Within rev-vdW-DF2, Ca5(PO4)3F (P63/m) is found to have a heat of formation of -3.15 eV per atom. Experimentally, it has a formation enthalpy of -13744 kJ/mol for Ca10(PO4)6F2 (fluoroapatite, single crystal, 298 K). Within r²SCAN0, monoclinic TlGaSe2 (C2/c) is found to have a heat of formation of -0.77 eV per atom.